DFT results

According to DFT-r2SCAN, BaPr2PdO5 [P4/mbm] (at 300 K) has a lattice thermal conductivity within one 100 nm grain (a) of 2.3 W/(m K), a lattice thermal conductivity within one 100 nm grain (b) of 2.3 W/(m K) and a lattice thermal conductivity within one 100 nm grain (c) of 2.3 W/(m K). According to DFT-r2SCAN, LaSF [P63/mmc] (at 600 K) has a lattice thermal conductivity within one 100 nm grain (a) of 2.0 W/(m K), a lattice thermal conductivity within one 100 nm grain (b) of 2.0 W/(m K) and a lattice thermal conductivity within one 100 nm grain (c) of 1.5 W/(m K).